First-principles data

Q: What does r2SCAN+rVV10 shifted to the HSE06 gap give for triclinic C$_{20}$H$_{20}$Cu$_5$N$_6$O$_{14}$ (P$\bar{1}$)?
A: The onset of direct absorption at 1 per μm is 3.92 eV, the computed onset above band gap is 0.08 eV, the onset of direct absorption at 10 per μm is 3.97 eV, the direct absorption at 589 nm is 0.00 per μm and the efficiency of an ideal solar cell 0.5 μm thick by direct absorption is 0.1 %.

Task: estimate the r2SCAN+U shifted to the HSE06 gap result for orthorhombic RhNiKF$_6$ (Imma).
Answer: onset of direct absorption at 1 per μm 3.90 eV, computed onset above band gap 0.23 eV, onset of direct absorption at 10 per μm 4.29 eV, direct absorption at 589 nm 0.00 per μm and efficiency of an ideal solar cell 0.5 μm thick by direct absorption 0.1 %

Q: What does r2SCAN+rVV10 shifted to the HSE06 gap give for monoclinic GaCdCl$_5$ (C2/c)?
A: The onset of direct absorption at 1 per μm is 4.46 eV, the computed onset above band gap is 0.34 eV, the onset of direct absorption at 10 per μm is 5.44 eV, the direct absorption at 589 nm is 0.00 per μm and the efficiency of an ideal solar cell 0.5 μm thick by direct absorption is 0.0 %.

Q: What does r2SCAN+rVV10 shifted to the HSE06 gap give for orthorhombic AlS$_2$H (Cmc2$_1$)?
A: The onset of direct absorption at 1 per μm is 4.43 eV, the computed onset above band gap is 1.60 eV, the onset of direct absorption at 10 per μm is 5.43 eV, the direct absorption at 589 nm is 0.00 per μm and the efficiency of an ideal solar cell 0.5 μm thick by direct absorption is 0.1 %.

Task: estimate the r2SCAN+rVV10 shifted to the HSE06 gap result for C16H13NO3S2 (P21).
Answer: onset of direct absorption at 1 per μm 3.37 eV, computed onset above band gap 0.01 eV, onset of direct absorption at 10 per μm 3.37 eV, direct absorption at 589 nm 0.00 per μm and efficiency of an ideal solar cell 0.5 μm thick by direct absorption 1.9 %

Task: estimate the r2SCAN+rVV10 shifted to the HSE06 gap result for Cs5InBr6 (C2/m).
Answer: onset of direct absorption at 1 per μm 4.54 eV, computed onset above band gap 0.01 eV, onset of direct absorption at 10 per μm 4.64 eV, direct absorption at 589 nm 0.00 per μm and efficiency of an ideal solar cell 0.5 μm thick by direct absorption 0.0 %

Task: estimate the r2SCAN+rVV10 shifted to the HSE06 gap result for rhombohedral Al$_2$GaCsCl$_8$ (R$\bar{3}$).
Answer: onset of direct absorption at 1 per μm 5.45 eV, computed onset above band gap 0.03 eV, onset of direct absorption at 10 per μm 5.74 eV, direct absorption at 589 nm 0.00 per μm and efficiency of an ideal solar cell 0.5 μm thick by direct absorption 0.0 %

Task: estimate the r2SCAN+U shifted to the HSE06 gap result for monoclinic MoY$_2$Na$_3$O$_6$ (C2/m).
Answer: onset of direct absorption at 1 per μm 4.05 eV, computed onset above band gap 0.78 eV, onset of direct absorption at 10 per μm 5.25 eV, direct absorption at 589 nm 0.00 per μm and efficiency of an ideal solar cell 0.5 μm thick by direct absorption 0.7 %

Task: estimate the r2SCAN+rVV10 shifted to the HSE06 gap result for tetragonal Mg$_2$RbCs$_2$Br$_7$ (I4/mmm).
Answer: onset of direct absorption at 1 per μm 4.84 eV, computed onset above band gap 0.34 eV, onset of direct absorption at 10 per μm 6.18 eV, direct absorption at 589 nm 0.00 per μm and efficiency of an ideal solar cell 0.5 μm thick by direct absorption 0.0 %

Task: estimate the r2SCAN+rVV10 shifted to the HSE06 gap result for monoclinic PS$_3$F (Pc).
Answer: onset of direct absorption at 1 per μm 3.26 eV, computed onset above band gap 0.13 eV, onset of direct absorption at 10 per μm 3.93 eV, direct absorption at 589 nm 0.00 per μm and efficiency of an ideal solar cell 0.5 μm thick by direct absorption 2.3 %

Task: estimate the r2SCAN shifted to the HSE06 gap result for Ca2CdNpO6 (R3).
Answer: onset of direct absorption at 1 per μm 4.59 eV, computed onset above band gap 0.77 eV, onset of direct absorption at 10 per μm 4.78 eV, direct absorption at 589 nm 0.00 per μm and efficiency of an ideal solar cell 0.5 μm thick by direct absorption 0.0 %

Q: What does r2SCAN shifted to the HSE06 gap give for Li2CuPdF6 (P1)?
A: The onset of direct absorption at 1 per μm is 3.98 eV, the computed onset above band gap is 0.05 eV, the onset of direct absorption at 10 per μm is 4.32 eV, the direct absorption at 589 nm is 0.00 per μm and the efficiency of an ideal solar cell 0.5 μm thick by direct absorption is 0.0 %.

Task: estimate the r2SCAN shifted to the HSE06 gap result for orthorhombic MgYErS$_4$ (Imma) (remark: 4f levels left out).
Answer: onset of direct absorption at 1 per μm 3.55 eV, computed onset above band gap 0.77 eV, onset of direct absorption at 10 per μm 3.91 eV, direct absorption at 589 nm 0.00 per μm and efficiency of an ideal solar cell 0.5 μm thick by direct absorption 1.3 %

Task: estimate the r2SCAN+U shifted to the HSE06 gap result for LiMnF4 (P21/c).
Answer: onset of direct absorption at 1 per μm 3.84 eV, computed onset above band gap 0.10 eV, onset of direct absorption at 10 per μm 4.10 eV, direct absorption at 589 nm 0.00 per μm and efficiency of an ideal solar cell 0.5 μm thick by direct absorption 0.2 %

Task: estimate the r2SCAN+U shifted to the HSE06 gap result for orthorhombic iron orthovanadate (Imma).
Answer: onset of direct absorption at 1 per μm 3.20 eV, computed onset above band gap 0.49 eV, onset of direct absorption at 10 per μm 3.33 eV, direct absorption at 589 nm 0.00 per μm and efficiency of an ideal solar cell 0.5 μm thick by direct absorption 2.5 %

Q: What does r2SCAN shifted to the HSE06 gap give for rhombohedral KCdN$_3$O$_6$ (R3)?
A: The onset of direct absorption at 1 per μm is 4.16 eV, the computed onset above band gap is 0.02 eV, the onset of direct absorption at 10 per μm is 5.05 eV, the direct absorption at 589 nm is 0.00 per μm and the efficiency of an ideal solar cell 0.5 μm thick by direct absorption is 0.0 %.

Q: What does r2SCAN+rVV10 shifted to the HSE06 gap give for triclinic C$_{16}$H$_{28}$Cu$_4$I$_4$N$_4$O$_2$S$_2$ (P$\bar{1}$)?
A: The onset of direct absorption at 1 per μm is 4.16 eV, the computed onset above band gap is 0.01 eV, the onset of direct absorption at 10 per μm is 4.78 eV, the direct absorption at 589 nm is 0.00 per μm and the efficiency of an ideal solar cell 0.5 μm thick by direct absorption is 0.0 %.

Task: estimate the r2SCAN shifted to the HSE06 gap result for Na2Pd(SO4)2 (P-1).
Answer: onset of direct absorption at 1 per μm 4.00 eV, computed onset above band gap 0.21 eV, onset of direct absorption at 10 per μm 4.10 eV, direct absorption at 589 nm 0.00 per μm and efficiency of an ideal solar cell 0.5 μm thick by direct absorption 0.1 %

Task: estimate the r2SCAN+rVV10 shifted to the HSE06 gap result for rhombohedral SrLiSeCl (R$\bar{3}$m).
Answer: onset of direct absorption at 1 per μm 4.57 eV, computed onset above band gap 0.16 eV, onset of direct absorption at 10 per μm 5.00 eV, direct absorption at 589 nm 0.00 per μm and efficiency of an ideal solar cell 0.5 μm thick by direct absorption 0.0 %

Task: estimate the r2SCAN+rVV10 shifted to the HSE06 gap result for triclinic C$_{10}$H$_5$BrO$_3$ (P$\bar{1}$).
Answer: onset of direct absorption at 1 per μm 3.57 eV, computed onset above band gap 0.06 eV, onset of direct absorption at 10 per μm 3.62 eV, direct absorption at 589 nm 0.00 per μm and efficiency of an ideal solar cell 0.5 μm thick by direct absorption 1.0 %

Q: What does r2SCAN shifted to the HSE06 gap + spin-orbit coupling give for orthorhombic C$_4$H$_4$Br$_4$O$_4$Pb$_3$ (Pbcn)?
A: The onset of direct absorption at 1 per μm is 3.55 eV, the computed onset above band gap is 0.02 eV, the onset of direct absorption at 10 per μm is 3.75 eV, the direct absorption at 589 nm is 0.00 per μm and the efficiency of an ideal solar cell 0.5 μm thick by direct absorption is 1.0 %.

Q: What does r2SCAN shifted to the HSE06 gap give for trigonal TiHgTeO$_6$ (P$\bar{3}$1c)?
A: The onset of direct absorption at 1 per μm is 3.83 eV, the computed onset above band gap is 0.87 eV, the onset of direct absorption at 10 per μm is 4.42 eV, the direct absorption at 589 nm is 0.00 per μm and the efficiency of an ideal solar cell 0.5 μm thick by direct absorption is 0.2 %.

Q: What does r2SCAN+U shifted to the HSE06 gap give for Ra2MnPuO6 (Fmmm)?
A: The onset of direct absorption at 1 per μm is 2.92 eV, the computed onset above band gap is 0.10 eV, the onset of direct absorption at 10 per μm is 4.62 eV, the direct absorption at 589 nm is 0.00 per μm and the efficiency of an ideal solar cell 0.5 μm thick by direct absorption is 4.7 %.

Q: What does r2SCAN shifted to the HSE06 gap give for BaAlTaO5 (C2/c)?
A: The onset of direct absorption at 1 per μm is 5.45 eV, the computed onset above band gap is 0.19 eV, the onset of direct absorption at 10 per μm is 5.78 eV, the direct absorption at 589 nm is 0.00 per μm and the efficiency of an ideal solar cell 0.5 μm thick by direct absorption is 0.0 %.